DFT results

Compound & Case & Functional & Remark & KS defect level (filled) relative to CBM, q = -1, hydroxyl configuration beside two trapped electrons [eV] \\
\hline
interstitial H in amorphous In-Sn oxide (In:Sn = 1:1) & mean over sites & r2SCAN & a learned potential made the glass; not checked against measurements; leaves out levels buried in the valence band, so may be too shallow; some of its traps are shallow in r2SCAN, and may ionise in a larger cell & -0.10 \\
interstitial H in non-crystalline In-Hf oxide of metal ratio In:Hf = 5:1 & site-averaged & HSE06 (relaxed in HSE06) & a learned potential made the glass; not checked against measurements; leaves out levels buried in the valence band, so may be too shallow; some of its traps are shallow in r2SCAN, and may ionise in a larger cell & -1.04 \\